Simulation summary

DFT (r2SCAN) predicts that Ag2GeO3 (I4/m) has a total magnetic moment per atom of 0.0 Bohr magnetons per atom.

DFT (r2SCAN) gives 9R-BaSiO3 a total magnetic moment per atom of 0.0 Bohr magnetons per atom.

DFT (r2SCAN) gives IrNiGe2 (P21/c, monoclinic) a total magnetic moment per atom of 0.0 Bohr magnetons per atom.

r²SCAN+U gives NiV2O6 (C2/c) (remark: the magnetic order is undecided) a total magnetic moment per atom of 0.2 Bohr magnetons per atom.

r²SCAN+rVV10 gives BeCd2Te2I2 (C2, monoclinic) a total magnetic moment per atom of 0.0 Bohr magnetons per atom.

r²SCAN+U+rVV10 gives W2Cs2O7 (P-1, triclinic) a total magnetic moment per atom of 0.0 Bohr magnetons per atom.

DFT (r2SCAN) predicts that BeCa2N2 (Ibam, orthorhombic) has a total magnetic moment per atom of 0.0 Bohr magnetons per atom.

DFT (r2SCAN) gives Pa3LiO8 (P-6, hexagonal) a total magnetic moment per atom of 0.0 Bohr magnetons per atom.

DFT (r2SCAN) predicts that Ta2Sc4C5 (P1, triclinic) (remark: the magnetic order is undecided) has a total magnetic moment per atom of 0.0 Bohr magnetons per atom.

r²SCAN+U gives PtNiO3 (P21/c, monoclinic) a total magnetic moment per atom of 0.0 Bohr magnetons per atom.

DFT (r2SCAN) gives Pt5Pd2Ni2 (I4/mmm, tetragonal) a total magnetic moment per atom of 0.5 Bohr magnetons per atom.

r²SCAN+rVV10 predicts that InLiOF2 (Pnma, orthorhombic) has a total magnetic moment per atom of 0.0 Bohr magnetons per atom.

hybrid DFT (HSE06) gives HgMg2S2Br2 (C2/m, monoclinic) a total magnetic moment per atom of 0.0 Bohr magnetons per atom.

DFT (PBEsol) predicts that Os4Ti3Ge (Im-3m, cubic) has a total magnetic moment per atom of 0.0 Bohr magnetons per atom.

DFT (r2SCAN) gives Fe15Mn40B (P1, triclinic) a total magnetic moment per atom of 0.0 Bohr magnetons per atom.

hybrid DFT (HSE06) gives Al2H4BC2P2O8(PO4) (P-1, triclinic) a total magnetic moment per atom of 0.0 Bohr magnetons per atom.

DFT (r2SCAN) gives α-Cs2MoO4 (Pnma) a total magnetic moment per atom of 0.0 Bohr magnetons per atom.

r²SCAN+U predicts that RuNi24Zn5O30 (C2/m, monoclinic) has a total magnetic moment per atom of 0.0 Bohr magnetons per atom.

DFT (r2SCAN) predicts that Cr4MoC4N (P321, trigonal) has a total magnetic moment per atom of 0.0 Bohr magnetons per atom.

DFT (r2SCAN) predicts that HfCr2InK2Se8 (C2/m, monoclinic) (remark: the magnetic order is undecided) has a total magnetic moment per atom of 0.4 Bohr magnetons per atom.

DFT (r2SCAN) gives Ga3Zn3V (R-3m, rhombohedral) a total magnetic moment per atom of 0.0 Bohr magnetons per atom.

r²SCAN+U gives Ni12FeO13 (R-3) a total magnetic moment per atom of 0.0 Bohr magnetons per atom.

DFT (r2SCAN) predicts that CdLa2As4 (Cm, monoclinic) has a total magnetic moment per atom of 0.0 Bohr magnetons per atom.

DFT (r2SCAN) gives PbO2 (I4/m, tetragonal) a total magnetic moment per atom of 0.0 Bohr magnetons per atom.